Calculations on the (010) surface plane of monoclinic Na2ZnPH (P21/m, #11) (9.9 Å thick film) with HSE12 yield a calculated band gap of 2.69 eV.
Calculations on the (110) surface plane of tetragonal MgHfIr2 (P4/mmm, #123) (6.8 Å thick film) with LDA (remark: doubtful: it includes the strain energy of another functional's geometry) yield a surface energy of 2.53 J m-2.
With PBEsol, we obtain for the (110) surface plane of cubic Ti3In (Fm-3m, #225) (4.6 Å thick film) (remark: doubtful: the cells may differ in a second way, such as a distortion that only some of them made, so their differences needn't come from the stated change) a slab thickness d between the centres of the outermost atoms of 3.288 Å and a minimum atomic pair distance r_min of 2.645 Å.
With HSE06, we obtain for orthorhombic Au4Zn3In (Pmma, #51) (remark: doubtful) a density of states N(E) averaged over approximately EF ± 0.4 eV of 0.206 states/eV per atom.
Calculations on neutral antisite arsenic on the niobium sublattice (site 1 of 6) in monoclinic ordered Ta0.25Nb0.75As0.25P0.75 (Cm, #8) (32 atoms per supercell, pure elements as reference) with vdW-DF3-opt1 (remark: doubtful: it includes the strain energy of another functional's geometry) yield an E_form of 4.42 eV.
With HSE06, we obtain for the (100) surface plane of orthorhombic Mg3Ir2Cu (Cmmm, #65) (8.6 Å thick film) a calculated band gap of 0.00 eV.
Calculations on the (001) surface plane of tetragonal ordered Hf0.5Ti0.5N (I41/amd, #141) (4.4 Å thick film) with LDA yield an electron work function of 2.35 eV.
Calculations on the (11-20) surface plane of rhombohedral Ta2VC2 (R-3m, #166) (4.6 Å thick film) with r2SCAN yield a surface energy of 3.53 J m-2.
Calculations on the (001) surface plane of trirutile-type nickel tantalate (4.5 Å thick film) with r2SCAN yield a surface energy of 3.03 J m-2.
Calculations on the (10-10) surface plane of hexagonal Mn2Ge (P63/mmc, #194) (10.7 Å thick film) with LDA yield a magnetization M of 1.73 μ_B/atom.
Calculations on the (110) surface plane of tetragonal NiCu4 (I4/m, #87) (4.0 Å thick film) with r2SCAN yield an average nearest-neighbor distance ⟨dNN⟩ of 2.421 Å, a slab thickness d between the centres of the outermost atoms of 2.928 Å and a minimum atomic pair distance r_min of 2.419 Å.
With r2SCAN, we obtain for Cd substituting for Ga (6-fold site) in Y3Cu2Ga9 (C2/m) (1 in 18) (remark: doubtful: the cells may differ in a second way, such as a distortion that only some of them made, so their differences needn't come from the stated change) a cell parameter a of 12.88 Å, a b-axis lattice constant of 9.912 Å, a lattice parameter c of 4.187 Å, an average of the 6 shortest interatomic distances from the doping site of 2.748 Å and a relative variation of the volume per atom of 1.440 %.
Calculations on orthorhombic KAg3ZrSe2S2 (Cmm2, #35) with r2SCAN yield a calculated band gap of 1.54 eV.
With PBEsol, we obtain for a neutral cadmium interstitial in monoclinic Cd5B3O9Cl (Cm, #8) (calculated in a cell of 36 atoms) a maximum displacement of a host atom from its unrelaxed position of 1.068 Å.
Calculations on the (110) surface plane of tetragonal WNi3Zn2 (P4/mmm, #123) (7.5 Å thick film) with HSE06 yield an electron work function of 4.52 eV.
With HSE06, we obtain for the (11-20) surface plane of rhombohedral InSbTe2 (R3m, #160) (8.6 Å thick film) a valence band maximum below the vacuum level of 4.62 eV.
With PBEsol, we obtain for tin incorporated on the lead sublattice (6-fold site) in shandite-type Pd3Pb2Se2 (1 out of 8) a substitution energy E_sub of -0.09 eV.
With PBEsol, we obtain for Hf substituting for Y in YAG (Y3Al5O12) (Ia-3d) (1 in 12) (remark: doubtful: the moment doesn't fit the electron count, so bands are partly filled on this k-mesh) a total spin magnetic moment of the cell of 0.890 μB and a highest spin magnetic moment among all atomic sites of 0.252 μB.
Calculations on trigonal Yb6O6SeS2 (P-31m, #162) with MACE-MPA-0 (machine-learned potential) (remark: doubtful: it relaxed to a cell whose proportions differ from the given one's by over 8%) yield a highest Γ-point phonon frequency of the simulation cell of 426.5 1/cm and a mixing enthalpy with respect to P-3m1 Yb2O2Se and P-3m1 Yb2O2S of 0.819 meV per atom.
Calculations on the (100) surface plane of tetragonal KMoPO5Cl (P4/nmm, #129) (12.9 Å thick film) with HSE06 yield an EA of 3.91 eV.
With HISS, we obtain for a (10-10) film of Pd4Cu3Ga2 (film thickness ~7 Å, plane indexed on the ordered lattice, Ag replacing the outermost Cu atoms) a calculated band gap of 0.00 eV.
With HSE06, we obtain for a neutral Pt vacancy in NbPtCu4 (F-43m) (24-atom cell) (remark: doubtful: the average over energy may be far from the value at the Fermi level itself, and can even change the other way) a density of states N(E) averaged over approximately EF ± 0.4 eV of 0.370 states/eV per atom.
With r2SCAN+D3(BJ)-ATM+SOC, we obtain for lithium incorporated on the copper sublattice in tetragonal SrCu2Si2 (I4/mmm, #139) (1 out of 10) a density of states N(E) averaged over approximately EF ± 0.4 eV of 0.317 states/eV per atom.
With MACE-MPA-0 (machine-learned potential), we obtain for the (100) surface of La4GaSb (C2/c) (8.2 Å film) a surface energy of 0.81 J m-2.